DFT results

According to GLLB-SC, PbGeO2 in Pnma (using the CdGeO2 cell parameters) has an average electron effective mass of 0.40 mₑ.
According to PBE+D3(BJ), CdZnAsI in P3m1 has an average volume per atom of 29.2 A^3/atom.
At the DFT (r2SCAN) level, MgCo6Si4Ge2 in P3m1 (biaxially strained by -2% in the (0001) plane) shows an electronic DOS in a window of about ±0.4 eV centered on the Fermi energy of 0.445 states/eV per atom, a strain-induced change in total energy of 12.81 meV/atom and a mean biaxial stress (tension positive) of -8.711 GPa.
According to DFT (r2SCAN), cubic Laves phase TiCo2 (remark: without LO-TO splitting) has a highest-frequency Γ mode without LO–TO splitting of 383 cm^-1.
At the DFT-PBEsol level, ordered W0.5Mo0.5Si2 in P2 (biaxially strained by +1.5% in the (100) plane) shows an average volume per atom of 13.6 A^3/atom.
At the PET-OMat-S (machine-learned potential) level, HfWB in P3m1 shows an average volume per atom of 14.8 A^3/atom.
At the MACE-MPA-0 (machine-learned potential) level, CaCd2As2 in P-3m1 (+3% (0001) biaxial strain, out-of-plane dimension fixed) (remark: without LO-TO splitting) shows a highest-frequency Γ mode without LO–TO splitting of 148 cm^-1.
According to DFT-PBE, ordered BaZr0.5Ti0.5O3 in Fm-3m (uniaxial [111] strain of -1.5%, laterally clamped) (remark: doubtful) has a harmonic mean of the directional hole effective masses of 1.247 mₑ.
According to DFT (r2SCAN), Ca2Hg3Ge in R-3m has a calculated band gap Eg of 0.00 eV.
According to MACE-MPA-0 (machine-learned potential), CuBiTe2 in Pnma has a bulk modulus B of 38 GPa.
At the DFT-PBE level, Nb3Co3C in Fd-3m shows a magnetic moment per atom of 0.20 μB/atom.
At the SevenNet-l3i5 (machine-learned potential) level, ScAlSe3 in P63/mmc shows a lowest Γ-point phonon frequency excluding acoustic modes (imaginary reported as negative) of -110.9 cm^-1.